Calculated properties

r²SCAN run on ZrOs2Zn (Fm-3m, #225) finished: D_calc = 14.28 g/cm3, cohesive energy = 5.86 eV atom⁻¹, DOS(EF) = 1.15 per eV per atom
r²SCAN+rVV10 run on Zr2NbBr6 (P-1, #2), non-spin-polarized finished: D_calc = 5.23 g/cm3, cohesive energy = 4.39 eV atom⁻¹
a learned potential, on a structure that the potential relaxed and DFT didn't run on K2ZnSi (Cmcm, #63) finished: volume after relaxation with a machine-learning interatomic potential instead of DFT = 30.02 Å³ per atom, formation energy from a machine-learning potential on its own relaxed structure without DFT relaxation = -0.032 eV atom⁻¹, energy relative to competing phases from a machine-learning potential, on a geometry optimized with the potential but not with DFT = 22 meV/atom
r²SCAN run on Cs2KRhF6 (Fm-3m, #225) finished: D_calc = 4.66 g/cm3, formation energy with respect to competing phases = -47 meV/atom, cohesive energy = 3.96 eV atom⁻¹; vs experiment: density = 4.59 g/cm³ (elpasolite, powder)